Computed values

zinc sulfide (P3m1), applied [1-100]–[11-20] shear of +4.5% by PBE → mean distance to the nearest neighbour 2.348 Å, shortest distance from Zn to its first shell of neighbours 2.346 Å, longest distance from Zn to its first shell of neighbours 2.374 Å
titanium tantalum silicide TiTaSi2 (R-3m), ε_biax = +2% in the (0001) plane, all other strains zero by PBE → mean distance to the nearest neighbour 2.586 Å, shortest distance from Ta to its first shell of neighbours 2.607 Å, longest distance from Ta to its first shell of neighbours 2.607 Å
Hg4S2SeTe (Pmmm) by PBEsol (remark: doubtful) → mean distance to the nearest neighbour 2.791 Å, lattice constant c 8.035 Å
MgZnO2 (Ima2), +2.25% uniaxial strain along [010], other dimensions held by PBEsol → mean distance to the nearest neighbour 1.984 Å, shortest distance from O to its first shell of neighbours 1.975 Å, longest distance from O to its first shell of neighbours 2.007 Å
magnesium zinc oxide MgZn2O3 (P63mc), +2.4% strain along [1-100], no Poisson relaxation by PBEsol → mean distance to the nearest neighbour 1.990 Å, shortest distance from Zn to its first shell of neighbours 1.993 Å, longest distance from Zn to its first shell of neighbours 2.000 Å
Ge1 O4 Sn1 (Cmmm), applied [010]–[001] shear of +1.5% by PBE → mean distance to the nearest neighbour 1.947 Å, shortest distance from O to its first shell of neighbours 1.909 Å, longest distance from O to its first shell of neighbours 2.108 Å
Cl1 In1 P1 Ta1, 2D slab, in-plane εxx = εyy = +1.5% by PBE → mean distance to the nearest neighbour 2.542 Å, height between the outermost atoms 5.891 Å, shortest distance from P to its first shell of neighbours 2.472 Å, longest distance from P to its first shell of neighbours 2.638 Å
zirconium titanium oxide ZrTi3O8 (Immm), ε_biax = +2% in the (001) plane, all other strains zero by r2SCAN → mean distance to the nearest neighbour 1.990 Å, shortest distance from Zr to its first shell of neighbours 2.082 Å, longest distance from Zr to its first shell of neighbours 2.116 Å
sodium lithium bismuth oxide NaLiBi2O6 (R3), same cell size and shape as NaLiNb2O6 by PBEsol → mean distance to the nearest neighbour 2.029 Å, mean distance from the Bi site to its 6 nearest neighbours 2.093 Å
hexagonal close-packed titanium, ε_biax = +1.5% in the (0001) plane, all other strains zero by PBE → mean distance to the nearest neighbour 2.893 Å, shortest distance from Ti to its first shell of neighbours 2.893 Å, longest distance from Ti to its first shell of neighbours 2.983 Å
Cu2 S2 Se2 W1, 2D slab, in-plane εxx = εyy = -0.8% by PBE → mean distance to the nearest neighbour 2.301 Å, height between the outermost atoms 2.739 Å, shortest distance from Se to its first shell of neighbours 2.381 Å, longest distance from Se to its first shell of neighbours 2.453 Å
intermetallic MgNd (P4/mmm), ε_biax = +2% in the (001) plane, all other strains zero by PBEsol → mean distance to the nearest neighbour 3.386 Å, shortest distance from Mg to its first shell of neighbours 3.386 Å, longest distance from Mg to its first shell of neighbours 3.386 Å
GaPO4 (Pnma), on the lattice of InPO4 by r2SCAN → mean distance to the nearest neighbour 1.601 Å, mean distance from the Ga site to its 6 nearest neighbours 2.125 Å
VSnO4 (Cmmm), +3.6% shear strain between [100] and [001] by PBEsol → mean distance to the nearest neighbour 1.939 Å, shortest distance from Sn to its first shell of neighbours 2.037 Å, longest distance from Sn to its first shell of neighbours 2.085 Å
yttrium scandium gallium oxide YScGa2O6 (R3), same cell size and shape as YScAl2O6 by PBEsol → mean distance to the nearest neighbour 1.973 Å, mean distance from the Ga site to its 6 nearest neighbours 1.993 Å
intermetallic Sc2ZnSn (P4/mmm), same cell size and shape as Sc2ZnPb by PBEsol → mean distance to the nearest neighbour 2.958 Å, mean distance from the Sn site to its 14 nearest neighbours 3.230 Å